First-principles data

NiCo₂ in P3̄m1 was studied in DFT-PBEsol, where its V/N equals 10.4 Å³ per atom.